crystal & space group & system & functional & density of states N(E) averaged over approximately E_F ± 0.4 eV [states/eV per atom] \\
\hline
Sc2Ru3Ni & R-3m & neutral O interstitial defect (O_i), supercell size: 24 atoms & DFT-r2SCAN & 0.793 \\